Experiment gives unstrained InN (zincblende, F-43m) a band gap of 0.61 eV (direct). According to HSE12s, InN (F-43m) (-3% biaxial strain in the (110) plane) has a calculated direct band gap of 0.715 eV, an E_strain of 25.98 meV per atom and an average of the two in-plane principal stresses (tension taken as positive) of -8.688 GPa.

According to BEEF-vdW, NbTiCN (P4/mmm) has a near-Fermi-level density of states (DOS, window half-width ≈ 0.2 eV) of 0.400 states/eV per atom and an average electron speed at the Fermi level of 6.870 10⁵ m/s.